{"compound": "CsAg2CeF8", "space_group": "I422", "method": "DFT (r2SCAN)", "Ce 4f electron count per atom (filled states)": 0.8, "band center ε_4f − EF of occupied Ce states [eV]": -2.96, "F 2p electron count per atom (filled states)": 5.6, "band center ε_2p − EF of occupied F states [eV]": -3.62}
{"compound": "ZrPtIn", "space_group": "P-62c", "method": "DFT (r2SCAN)", "Zr 4d electron count per atom (filled states)": 2.9, "band center ε_4d − EF of occupied Zr states [eV]": -2.44, "Pt 5d electron count per atom (filled states)": 8.9, "band center ε_5d − EF of occupied Pt states [eV]": -3.85, "In 5s electron count per atom (filled states)": 1.1, "band center ε_5s − EF of occupied In states [eV]": -6.43}
{"compound": "La₆NSe₃S₂", "space_group": "C2/m, monoclinic", "method": "r2SCAN+rVV10", "Se 4p electron count per atom (filled states)": 4.5, "band center ε_4p − EF of occupied Se states [eV]": -4.08, "S 3p electron count per atom (filled states)": 4.4, "band center ε_3p − EF of occupied S states [eV]": -4.71}
{"compound": "titanite-type CaSi2O5", "space_group": "C2/c", "method": "DFT (r2SCAN)", "Si 3p electron count per atom (filled states)": 0.9, "centre of gravity of the occupied Si 3p states with respect to the top of the valence band [eV]": -5.44, "O 2p electron count per atom (filled states)": 5.2, "centre of gravity of the occupied O 2p states with respect to the top of the valence band [eV]": -3.13}
{"compound": "Ag₂GeTeO₆", "space_group": "R3, rhombohedral", "method": "DFT (r2SCAN)", "Ag 4d electron count per atom (filled states)": 9.9, "centre of gravity of the occupied Ag 4d states with respect to the top of the valence band [eV]": -1.49, "Ge 4s electron count per atom (filled states)": 0.6, "centre of gravity of the occupied Ge 4s states with respect to the top of the valence band [eV]": -8.54, "Ge 4p electron count per atom (filled states)": 0.9, "centre of gravity of the occupied Ge 4p states with respect to the top of the valence band [eV]": -5.54}
{"compound": "La₆ScGe₂S₁₄", "space_group": "P3, trigonal", "method": "DFT (r2SCAN)", "Ge 4p electron count per atom (filled states)": 2.1, "S 3p electron count per atom (filled states)": 4.6, "band center ε_3p − EF of occupied S states [eV]": -4.25}
{"compound": "Ba₂ZnO₃", "space_group": "C2/c, monoclinic", "method": "DFT (r2SCAN)", "Ba 5p electron count per atom (filled states)": 5.9, "centre of gravity of the occupied Ba 5p states with respect to the top of the valence band [eV]": -10.81, "Zn 3d electron count per atom (filled states)": 9.9, "centre of gravity of the occupied Zn 3d states with respect to the top of the valence band [eV]": -4.94, "O 2p electron count per atom (filled states)": 5.4, "centre of gravity of the occupied O 2p states with respect to the top of the valence band [eV]": -1.24}
{"compound": "C9H10NO9Sm", "space_group": "P-1", "method": "r2SCAN+rVV10", "C 2p electron count per atom (filled states)": 2.4, "centre of gravity of the occupied C 2p states with respect to the top of the valence band [eV]": -5.43, "O 2p electron count per atom (filled states)": 4.7, "centre of gravity of the occupied O 2p states with respect to the top of the valence band [eV]": -3.84}
{"compound": "Ag₂AuSn₂", "space_group": "P1̄, triclinic", "method": "DFT (r2SCAN)", "Ag 4d electron count per atom (filled states)": 9.8, "band center ε_4d − EF of occupied Ag states [eV]": -5.15, "Au 5d electron count per atom (filled states)": 9.7, "band center ε_5d − EF of occupied Au states [eV]": -4.85, "Sn 5s electron count per atom (filled states)": 1.7, "band center ε_5s − EF of occupied Sn states [eV]": -7.22}
{"compound": "MgRhAg2", "space_group": "P4/mmm", "method": "DFT (r2SCAN)", "Rh 4d electron count per atom (filled states)": 8.8, "band center ε_4d − EF of occupied Rh states [eV]": -1.38, "Ag 4d electron count per atom (filled states)": 9.8, "band center ε_4d − EF of occupied Ag states [eV]": -4.75}
{"compound": "Ba₂BiCuS₅", "space_group": "Cmc2₁, orthorhombic", "method": "r2SCAN+rVV10", "Ba 5p electron count per atom (filled states)": 6.0, "band center ε_5p − EF of occupied Ba states [eV]": -11.88, "Bi 6s electron count per atom (filled states)": 1.9, "band center ε_6s − EF of occupied Bi states [eV]": -9.91, "Bi 6p electron count per atom (filled states)": 2.2, "Cu 3d electron count per atom (filled states)": 9.4}
{"compound": "KUO₂(NO₃)₃", "space_group": "C2/c, monoclinic", "method": "DFT (r2SCAN)", "N 2p electron count per atom (filled states)": 1.8, "centre of gravity of the occupied N 2p states with respect to the top of the valence band [eV]": -7.31, "O 2p electron count per atom (filled states)": 4.4, "centre of gravity of the occupied O 2p states with respect to the top of the valence band [eV]": -2.54}